r²SCAN predicts that interstitial O near the interface of SiO2 on the polar faces of 4H-SiC (0.7 Å into the amorphous SiO2 from interface 1, the Si face, (0001), of 4H-SiC against SiO2, bonded to 1 C + 1 Si at charge +2, bonded to 1 Si at charge -2) (remark: one site in one model; the same calculation in HSE06 missed its lab check) has a (+2/0) charge transition level above the VBM of 4H-SiC of 0.16 eV.